hexagonal BN (0001) on top of SiO2 (101) [P4_12_12] was studied in r²SCAN+rVV10, where its shortest interatomic distance across the interface equals 1.49 Å and its interface dipole barrier equals -2.58 eV. Within r²SCAN+rVV10 with HSE06 band edges, Fdd2 Sr3P4(010) on P-3m1 HfSe2(0001) is found to have a band offset VBM(Sr3P4) − VBM(HfSe2) of 0.28 eV and a band offset CBM(Sr3P4) − CBM(HfSe2) of 0.78 eV. Within r2SCAN meta-GGA, the amorphous HfO2–largely disordered Zr3Zn interface (remark: a learned potential made the glass; this method failed its lab check) is found to have an effective metal work function of 3.588 eV. Within HSE06 hybrid DFT, a monoclinic Ga2O3 (100)/tetragonal SnO2 (101) heterostructure (remark: this method missed its lab check) is found to have a band offset VBM(Ga2O3) − VBM(SnO2) of 0.11 eV. Within r2SCAN meta-GGA, Sn in place of Si at the interface of MoSi2(110) on Si(111) (0.49×10¹⁴ per cm²) (remark: a nearly equal site gives another shift; the contact is strongly strained; an idealized interface; this method failed its lab check) is found to have an interface segregation energy E_seg with respect to bulk Si of -0.34 eV and a bulk-to-interface segregation energy ΔE_seg (MoSi2 bulk reference) of -2.19 eV. Within r2SCAN meta-GGA, CoSi2(110)/Si(110) interface with Ga substituted for Si (1.59×10¹⁴ cm⁻²) (remark: an idealized interface; this method failed its lab check) is found to have a change in the conduction-band Schottky barrier with dopant segregation (doped − undoped) of 0.11 eV. tetragonal Ni3P (110) on top of cubic AlSb (110) was studied in r²SCAN+rVV10 (remark: this method failed a lab check: work of separation), where its work of separation per unit area equals 1.67 J m⁻². an orthorhombic TaVO5 (100)/orthorhombic InGaN2 (110) [wurtzite (10-10)] heterostructure was studied in r²SCAN+rVV10 with HSE06 band edges, where its band offset VBM(TaVO5) − VBM(InGaN2) equals -2.78 eV and its band offset CBM(TaVO5) − CBM(InGaN2) equals -0.88 eV. Within r²SCAN with HSE06 band edges, TaTi on amorphous SiO2 (remark: a learned potential made the glass; doubtful) is found to have a Schottky barrier Φ_p of 5.327 eV. Within HSE06 hybrid DFT, interstitial O at the type-B CoSi2(111)/Si(111) interface (1.95×10¹⁴ cm⁻²) (remark: an idealized interface; the same calculation in r2SCAN failed its lab check) is found to have an electron Schottky barrier height of 0.64 eV and a p-type Schottky barrier height of 0.52 eV. CdTe (001) covered by Ti3SiC2 was studied in r²SCAN with HSE06 band edges (remark: this method failed a lab check: a barrier's change between two contacts on one III–V crystal; this method failed a lab check: a barrier's change between two nitrides or other such compounds on Si or Ge), where its Schottky barrier Φ_n equals 0.64 eV and its Schottky barrier Φ_p equals 0.60 eV. Within HSE06 with r²SCAN's spin-orbit shift, monolayer HfS2 stacked on monolayer In2Se3-oct is found to have a calculated bandgap of In2Se3-oct of 1.504 eV and a calculated bandgap of HfS2 of 2.007 eV. Within r²SCAN+rVV10, cubic NiSi2 (110) on top of monoclinic Bi2In4S9 (100) is found to have a shortest interatomic distance across the interface of 2.17 Å and an interface dipole barrier of -0.26 eV. Within r²SCAN+rVV10, hexagonal AlN (11-20) on top of cubic Al (111) (remark: this method missed its lab check) is found to have a film's out-of-plane static permittivity of 7.86. tetragonal AgIn5Se8 (001) on top of monoclinic Sb2AsS2 (20-1) was studied in r²SCAN+rVV10, where its work of separation per unit area equals 0.41 J m⁻², its shortest interatomic distance across the interface equals 2.62 Å and its interface dipole barrier equals 0.65 eV. Within r²SCAN+rVV10, R-3m TlBiTe2(10-14) on Immm Sr2PdO3(001) is found to have a work of separation per unit area of 0.53 J m⁻², a shortest interatomic distance across the interface of 2.25 Å and an interface dipole barrier of 1.52 eV.